First-principles data

revPBE predicts that the (100) surface plane of stishovite (silica) (space group No. 136) (slab thickness = 6.3 Å) has an electron affinity χ of 3.7 eV. In experiments on SiO2 (phase not stated), the electron affinity is 0.9 eV.
DFT (PBEsol) gives the (11-20) surface plane of BeCdHgSe3 (beryllium cadmium mercury selenide) (space group No. 156) (slab thickness = 4.1 Å) an electron affinity χ of 3.9 eV.
DFT (PBE) gives the (0001) surface of 4H-Ge (space group P63/mmc) (6.6 Å film, hydrogen-capped) an electron affinity χ of 3.7 eV.
r2SCAN meta-GGA gives an atomically thin sheet of SnPtSe2S2 an electron affinity χ of 4.7 eV.
HSE06@PBE predicts that NaSi2N3 (110) (space group No. 36) (slab thickness = 4.8 Å) has an electron affinity χ of 1.2 eV.
HSE06 hybrid DFT gives an atomically thin sheet of Bi2Sb4Te5Se4 (remark: doubtful) an electron affinity χ of 4.6 eV.
revTPSS gives InAl2PAs2 (100) (space group No. 119) (slab thickness = 10.1 Å) an electron affinity χ of 4.5 eV.
DFT (PBE) predicts that rutile germanium dioxide (001) (space group No. 136) (slab thickness = 7.3 Å) has an electron affinity χ of 6.6 eV.